NaAg3Cl3Br (space group P4/mmm) by DFT-PBEsol -> longitudinal speed of sound in a polycrystal 3.428 km/s, transverse speed of sound in a polycrystal 1.450 km/s, elastic Debye temperature 176.2 K
HfAuLi2 (space group #216) by SevenNet-l3i5 (machine-learned potential) -> longitudinal speed of sound in a polycrystal 3.262 km/s, transverse speed of sound in a polycrystal 1.236 km/s, elastic Debye temperature 162.5 K
In2Ga4NP4As (space group P1) by DFT-PBEsol -> longitudinal speed of sound in a polycrystal 5.411 km/s, transverse speed of sound in a polycrystal 3.035 km/s, elastic Debye temperature 368.5 K
Fe4PtNi (space group #65) by DFT-r2SCAN -> longitudinal speed of sound in a polycrystal 4.573 km/s, transverse speed of sound in a polycrystal 1.600 km/s, elastic Debye temperature 233.7 K
Ca3CdO4 (space group #221) by vdW-DF -> longitudinal speed of sound in a polycrystal 6.837 km/s, transverse speed of sound in a polycrystal 4.036 km/s, elastic Debye temperature 546.0 K
Mo6CoCu (space group #200) by MACE-MPA-0 (machine-learned potential) -> longitudinal speed of sound in a polycrystal 6.288 km/s, transverse speed of sound in a polycrystal 3.059 km/s, elastic Debye temperature 415.7 K
TiNb2Ir9 (space group P-3m1) by DFT-r2SCAN -> longitudinal speed of sound in a polycrystal 5.796 km/s, transverse speed of sound in a polycrystal 3.407 km/s, elastic Debye temperature 459.0 K
Sc6Ga2C (space group #225) by PET-OMAD-S (machine-learned potential) -> longitudinal speed of sound in a polycrystal 5.936 km/s, transverse speed of sound in a polycrystal 3.598 km/s, elastic Debye temperature 445.0 K
In4AlSb2P3 (space group #8) by DFT-PBEsol -> longitudinal speed of sound in a polycrystal 4.401 km/s, transverse speed of sound in a polycrystal 2.402 km/s, elastic Debye temperature 263.9 K
V2Al (space group #63) by DFT-PBEsol -> longitudinal speed of sound in a polycrystal 6.935 km/s, transverse speed of sound in a polycrystal 3.506 km/s, elastic Debye temperature 490.2 K
HfScZn2 (space group #225) by PET-OMAD-S (machine-learned potential) -> longitudinal speed of sound in a polycrystal 4.334 km/s, transverse speed of sound in a polycrystal 2.331 km/s, elastic Debye temperature 297.8 K
Y2Fe2Ga (space group #71) by DFT-PBEsol -> longitudinal speed of sound in a polycrystal 4.681 km/s, transverse speed of sound in a polycrystal 2.366 km/s, elastic Debye temperature 301.7 K
K2NbRuO6 (space group #225) by MACE-MPA-0 (machine-learned potential) -> longitudinal speed of sound in a polycrystal 7.464 km/s, transverse speed of sound in a polycrystal 4.144 km/s, elastic Debye temperature 587.6 K
TaCoCuAl (space group #216) by DFT-r2SCAN -> longitudinal speed of sound in a polycrystal 5.281 km/s, transverse speed of sound in a polycrystal 2.494 km/s, elastic Debye temperature 353.4 K
Cs2Rb2IBr3 (space group #8) by DFT-PBEsol -> longitudinal speed of sound in a polycrystal 2.277 km/s, transverse speed of sound in a polycrystal 1.210 km/s, elastic Debye temperature 113.1 K
BeZnS2 (space group #26) by DFT-PBEsol -> longitudinal speed of sound in a polycrystal 6.545 km/s, transverse speed of sound in a polycrystal 3.649 km/s, elastic Debye temperature 474.3 K
LiAlSn (space group #216), constrained to the LiAlGe lattice by PET-OMAD-S (machine-learned potential) -> longitudinal speed of sound in a polycrystal 5.581 km/s, transverse speed of sound in a polycrystal 2.623 km/s, elastic Debye temperature 337.9 K
VMo (space group #221) by DFT (LDA) -> longitudinal speed of sound in a polycrystal 6.424 km/s, transverse speed of sound in a polycrystal 3.043 km/s, elastic Debye temperature 426.4 K
CrMo2Si (space group #40) by DFT-PBEsol -> longitudinal speed of sound in a polycrystal 7.319 km/s, transverse speed of sound in a polycrystal 4.087 km/s, elastic Debye temperature 570.8 K
Ta2CrMn2Fe (space group #12) by DFT-PBEsol -> longitudinal speed of sound in a polycrystal 5.478 km/s, transverse speed of sound in a polycrystal 2.731 km/s, elastic Debye temperature 389.7 K
VMoSi2Ge2 (space group Cm) by DFT-PBEsol -> longitudinal speed of sound in a polycrystal 7.294 km/s, transverse speed of sound in a polycrystal 4.538 km/s, elastic Debye temperature 622.0 K
InAlGa2O6 (space group Cm) by DFT-PBEsol -> longitudinal speed of sound in a polycrystal 6.566 km/s, transverse speed of sound in a polycrystal 3.398 km/s, elastic Debye temperature 508.1 K
B20 CoSi (space group P213) by PET-OMAD-S (machine-learned potential) -> longitudinal speed of sound in a polycrystal 7.506 km/s, transverse speed of sound in a polycrystal 4.181 km/s, elastic Debye temperature 632.3 K; vs measured: Debye temperature 625 K (B20, from elastic constants)
La2Lu3ZrGa4 (space group C222) by DFT-PBEsol -> longitudinal speed of sound in a polycrystal 3.808 km/s, transverse speed of sound in a polycrystal 2.128 km/s, elastic Debye temperature 242.8 K
LiCuTe (space group #216) by PET-OMat-S (machine-learned potential) -> longitudinal speed of sound in a polycrystal 3.656 km/s, transverse speed of sound in a polycrystal 1.885 km/s, elastic Debye temperature 230.4 K
Mg3Ga (space group Pm-3m) by PET-OMAD-S (machine-learned potential) -> longitudinal speed of sound in a polycrystal 4.821 km/s, transverse speed of sound in a polycrystal 2.678 km/s, elastic Debye temperature 326.9 K
NiCuIn (space group #74) by DFT-PBEsol -> longitudinal speed of sound in a polycrystal 4.711 km/s, transverse speed of sound in a polycrystal 2.492 km/s, elastic Debye temperature 327.9 K
Ni2Bi (space group #227) by SevenNet-0 (machine-learned potential) -> longitudinal speed of sound in a polycrystal 3.132 km/s, transverse speed of sound in a polycrystal 0.683 km/s, elastic Debye temperature 92.66 K
BaSrWAlO6 (space group #216) by DFT-PBEsol -> longitudinal speed of sound in a polycrystal 6.591 km/s, transverse speed of sound in a polycrystal 3.738 km/s, elastic Debye temperature 542.1 K
Co2MnNiB2 (space group #42) by DFT-PBEsol -> longitudinal speed of sound in a polycrystal 6.991 km/s, transverse speed of sound in a polycrystal 3.680 km/s, elastic Debye temperature 596.8 K
AlGa3P2AsSb (space group #25) by HISS -> longitudinal speed of sound in a polycrystal 5.745 km/s, transverse speed of sound in a polycrystal 3.375 km/s, elastic Debye temperature 394.1 K
NbMn4Mg (space group #216) by MACE-MPA-0 (machine-learned potential) -> longitudinal speed of sound in a polycrystal 5.652 km/s, transverse speed of sound in a polycrystal 2.883 km/s, elastic Debye temperature 405.9 K